Simulation summary

CSZr2 MAX phase, neutral C vacancy defect (VC), 32-atom supercell, referenced to the pure elements / r2SCAN+rVV10 (remark: doubtful: it includes the strain energy of another functional's geometry) / defect formation enthalpy ΔHf 3.44 eV
beta-Ga2Se3 [Cc], neutral Se vacancy defect (VSe) (site 2 of 3), Ga-rich environment, 30 atoms per supercell / AM05 (remark: doubtful: it includes the strain energy of another functional's geometry) / defect formation enthalpy ΔHf 0.33 eV
CsCl-type LuMg, neutral Mg vacancy defect (VMg), Mg-rich environment, 32 atoms per supercell / LDA / defect formation enthalpy ΔHf 1.61 eV
MgPb3Se4 [R-3m], neutral Pb interstitial, 32-atom cell, from the pure elements / PBE / defect formation enthalpy ΔHf 2.96 eV